Simulation summary

Within EAM (force field), Pt₃Ag₅ [P4/mmm, #123] is found to have a lowest zone-center optical phonon frequency (negative if imaginary) of 34.59 cm-1.
Within GGA-PBEsol, InGa₄Sb₅ [Imm2, #44] is found to have a lowest zone-center optical phonon frequency (negative if imaginary) of 38.83 cm-1.
Within GGA-PBEsol, Zn₃SSeTe [Imm2, #44] is found to have a lowest zone-center optical phonon frequency (negative if imaginary) of 55.30 cm-1.
Ti₂NAs [R3m, #160] was studied in GGA-PBEsol, where its lowest zone-center optical phonon frequency (negative if imaginary) equals 200.9 cm-1.
Within GGA-PBEsol, V₂MoO₆ [P4₂/mnm, #136] is found to have a lowest zone-center optical phonon frequency (negative if imaginary) of 79.88 cm-1.
Within r²SCAN, Co2NiAl3 [P3m1] (remark: doubtful) is found to have a lowest zone-center optical phonon frequency (negative if imaginary) of 80.69 cm-1.
Within MACE-MPA-0 (machine-learned potential), Mn₄Co₃Ni [P4/mmm, #123] is found to have a lowest zone-center optical phonon frequency (negative if imaginary) of 110.9 cm-1.
Within GGA-PBEsol, Pd₇ZnSb₂As₂ [I4/mmm, #139] is found to have a lowest zone-center optical phonon frequency (negative if imaginary) of 29.50 cm-1.
Rh₄Ni₃Ge [I4/mmm, #139] was studied in PET-OMat-S (machine-learned potential), where its lowest zone-center optical phonon frequency (negative if imaginary) equals 105.7 cm-1.
HfZr₂Ti₂N₅ [I4mm, #107] was studied in GGA-PBEsol, where its lowest zone-center optical phonon frequency (negative if imaginary) equals 106.5 cm-1.
BaCoNiP₂ [I-4m2, #119] was studied in GGA-PBEsol, where its lowest zone-center optical phonon frequency (negative if imaginary) equals 100.7 cm-1.
Within SevenNet-l3i5 (machine-learned potential), Y₅AuSe₄ [I4/m, #87] is found to have a lowest zone-center optical phonon frequency (negative if imaginary) of 33.23 cm-1.
Within GGA-PBEsol, BaReF₆ [R-3m, #166] is found to have a lowest zone-center optical phonon frequency (negative if imaginary) of -37.96 cm-1.
Ti2NbCo [P4/mmm] was studied in GGA-PBEsol, where its lowest zone-center optical phonon frequency (negative if imaginary) equals 140.5 cm-1.
Bi₂Ge₂O₇ [C2/m, #12] was studied in GGA-PBEsol, where its lowest zone-center optical phonon frequency (negative if imaginary) equals 18.52 cm-1.
Zr₂Ti₃Si₄ [P2₁/c, #14] was studied in GGA-PBEsol, where its lowest zone-center optical phonon frequency (negative if imaginary) equals 149.5 cm-1.
LaRuIn [P-62m] was studied in PET-OMAD-S (machine-learned potential), where its lowest zone-center optical phonon frequency (negative if imaginary) equals 44.29 cm-1.
ZrFeNiSi₂ [I-4m2, #119] was studied in GGA-PBEsol, where its lowest zone-center optical phonon frequency (negative if imaginary) equals 168.0 cm-1.
SrMgTiPt₂ [I-4m2, #119] was studied in SevenNet-l3i5 (machine-learned potential), where its lowest zone-center optical phonon frequency (negative if imaginary) equals 66.51 cm-1.
Within PET-MAD-S 1.6 (machine-learned potential), AuSbS2 [P-1] is found to have a lowest zone-center optical phonon frequency (negative if imaginary) of 33.71 cm-1.
Ti₃FeRh₂ [P4/mmm, #123] was studied in GGA-PBEsol, where its lowest zone-center optical phonon frequency (negative if imaginary) equals 68.31 cm-1.
Mo2S3Te [C2/m] was studied in SevenNet-l3i5+D3(BJ) (machine-learned potential), where its lowest zone-center optical phonon frequency (negative if imaginary) equals 12.07 cm-1.
YScCr₂O₈ [I-4m2, #119] was studied in PET-OMat-S (machine-learned potential), where its lowest zone-center optical phonon frequency (negative if imaginary) equals 108.0 cm-1.
Nb2Mo3 [C2/m] was studied in PET-OMat-S (machine-learned potential), where its lowest zone-center optical phonon frequency (negative if imaginary) equals 148.9 cm-1.
Mg₂RhAl₃ [P6₃/mmc, #194] was studied in PET-OMat-S (machine-learned potential), where its lowest zone-center optical phonon frequency (negative if imaginary) equals 61.43 cm-1.
Cu2CdGeSSe3 [Cm] was studied in PET-OMat-S (machine-learned potential), where its lowest zone-center optical phonon frequency (negative if imaginary) equals 45.43 cm-1.
Within PET-OMat-S (machine-learned potential), NiB4 [R-3m] is found to have a lowest zone-center optical phonon frequency (negative if imaginary) of 265.6 cm-1.
Within PET-OMat-S (machine-learned potential), YPtSn [P-62m, #189] is found to have a lowest zone-center optical phonon frequency (negative if imaginary) of 71.60 cm-1.
TiP₂O₆F₂ [P-3, #147] was studied in SevenNet-l3i5+D3(BJ) (machine-learned potential), where its lowest zone-center optical phonon frequency (negative if imaginary) equals 72.12 cm-1.
CdSn₃Se₄ [R-3m, #166] was studied in PET-OMat-S (machine-learned potential), where its lowest zone-center optical phonon frequency (negative if imaginary) equals 14.12 cm-1.
LiZnPO₄ [I-4, #82] was studied in GGA-PBEsol, where its lowest zone-center optical phonon frequency (negative if imaginary) equals 167.8 cm-1, its direction-averaged optical dielectric constant equals 2.734, its static refractive index n(0) averaged over directions equals 1.654 and its linear birefringence (e-ray index minus o-ray index) equals 0.021.
Within SevenNet-l3i5 (machine-learned potential), Rh₃Co₇ [Amm2, #38] is found to have a lowest zone-center optical phonon frequency (negative if imaginary) of 83.28 cm-1.